Calculated properties

1. V2W3N5 (space group P-6m2): OFR2 electronic density of states near the Fermi level (within about 0.4 eV) 0.396 states/eV per atom
2. Ca2Bi3(100) slab (space group C2/m), 12.0 Å slab: r2SCAN specific surface energy 0.49 J m-2